{"compound": "the reaction CH2CHCH2O* → CH2CHCH2* + O* on Ru(0001)", "method": "rev-vdW-DF2", "remark": "not checked against measurements", "reaction energy for separately adsorbed reactants and products [eV]": -0.97}
{"compound": "pristine amorphous InGaZnO4 surface", "system": "etch step *Ga + *OH + HCl(g) → *Ga-Cl + H2O(g) (HCl turning OH into H2O, with its Cl going to Ga; once the site has reacted with 1 HCl), 1.16 nm² cell", "method": "HSE06-D3(BJ)//r²SCAN+rVV10", "remark": "not checked against measurements; one patch of a glass that a learned potential made; other bonds change too", "lowest reaction energy found among the sites, separated reactants to separated products [eV]": -0.70}